Formula	Symmetry	System	Theory	E(ε) − E(0) [meV/atom]	Mean biaxial stress (tension positive) [GPa]
AgBiSeTe	R3m, rhombohedral	+2.4% biaxial strain in the (11-20) plane, other dimensions held	CHGNet 0.3.0 (machine-learned potential)	4.092	0.794